Calculated properties

Calculations on a cadmium-site vacancy (VCd) in Cd4ZnTe5 (space group R3m, no. 160) (site 3a at 0 0 0.4) with r2SCAN+rVV10 with HSE06 band edges (remark: further charges may be stable) yield a (-/2-) charge transition level above the VBM of 0.71 eV and a (-/2-) charge transition level below the CBM of 0.86 eV.

With r2SCAN with HSE06 band edges, we obtain for a zinc-site vacancy (VZn) in MgZn2(AsO4)2 (space group P2_1/c, no. 14) (remark: further charges may be stable) a luminescence band width at 300 K for capture of an electron by the defect with charge -1 of 0.75 eV.